DFT results

| compound | symmetry | functional | result |
|---|---|---|---|
| C11H19N4O4P | P-1 | r2SCAN+rVV10 | electron density-of-states effective mass 14 m_0; effective density of states at the conduction band edge at 300 K 1.2e+21 cm^-3; energy separation to the next conduction band 0.00 eV; hole density-of-states effective mass 13 m_0; VB effective density of states at 300 K 1.2e+21 cm^-3; energy separation ΔE to the next valence band 0.22 eV |
| magnesium platinum oxide (MgPt₃O₆) | Cmmm | DFT (r2SCAN) | electron density-of-states effective mass 3.9 m_0; effective density of states at the conduction band edge at 300 K 2e+20 cm^-3; energy separation to the next conduction band 0.04 eV; valence-band hole effective mass 0.80 m_0; hole density-of-states effective mass 4.4 m_0; VB effective density of states at 300 K 2.3e+20 cm^-3 |
| Eu3Y(PO4)4 | Cm | DFT (r2SCAN) | electron density-of-states effective mass 19 m_0; effective density of states at the conduction band edge at 300 K 2.1e+21 cm^-3; energy separation to the next conduction band of the same spin 0.00 eV; separation between the spin-up and spin-down conduction band minima 3.83 eV; valence-band hole effective mass 31 m_0; hole density-of-states effective mass 18 m_0 |
| Ba6AsP2N | P21/c | r2SCAN+rVV10 | electron density-of-states effective mass 0.33 m_0; effective density of states at the conduction band edge at 300 K 4.7e+18 cm^-3; energy separation to the next conduction band 0.60 eV; valence-band hole effective mass 1.4 m_0; hole density-of-states effective mass 2.8 m_0; VB effective density of states at 300 K 1.2e+20 cm^-3 |
| Rb2TaBr6 | Fm-3m | r2SCAN+rVV10 | electron density-of-states effective mass 1.7 m_0; effective density of states at the conduction band edge at 300 K 5.7e+19 cm^-3; energy separation to the next conduction band of the same spin 0.00 eV; separation between the spin-up and spin-down conduction band minima 0.43 eV; valence-band hole effective mass 3.2 m_0; hole density-of-states effective mass 5.6 m_0 |
| calcium gallium fluoride (Ca₂GaF₇) | Pnma | DFT (r2SCAN) | electron density-of-states effective mass 0.59 m_0; effective density of states at the conduction band edge at 300 K 1.1e+19 cm^-3; energy separation to the next conduction band 1.20 eV; valence-band hole effective mass 15 m_0; hole density-of-states effective mass 14 m_0; VB effective density of states at 300 K 1.3e+21 cm^-3 |
| Cs3Rb2NpF9 | P-3m1 | DFT (r2SCAN) | electron density-of-states effective mass 21 m_0; effective density of states at the conduction band edge at 300 K 2.3e+21 cm^-3; energy separation to the next conduction band of the same spin 0.22 eV; hole density-of-states effective mass 34 m_0; VB effective density of states at 300 K 5e+21 cm^-3; VB1–VB2 splitting in the spin channel of the VBM 0.00 eV |
| ZnF2 | Pbcn | DFT (r2SCAN) | electron density-of-states effective mass 0.45 m_0; effective density of states at the conduction band edge at 300 K 7.5e+18 cm^-3; energy separation to the next conduction band 4.62 eV; valence-band hole effective mass 4.7 m_0; hole density-of-states effective mass 13 m_0; VB effective density of states at 300 K 1.2e+21 cm^-3 |